Calculated properties

HSE06 ΔSCF on r²SCAN geometries gives an In atom (neighbours O at 2.07, 2.10, 2.14, 2.25 and 2.31 Å; nearest metal Ga at 3.28 Å; 3.21 Å from the defect) at an O vacancy (charge +2; the missing O was bonded to 3 In; nearest metals In at 2.7 Å, In at 2.7 Å, Ga at 2.8 Å, In at 2.9 Å and In at 3.2 Å) in amorphous In-Ga oxide (In:Ga = 1:1) (remark: not checked against measurements; a learned potential made the glass; without the cell's charged background, about 0.2 eV higher per unit of positive charge) an In 3d XPS binding energy shift vs. the mean over In atoms in the defect-free film of 0.73 eV.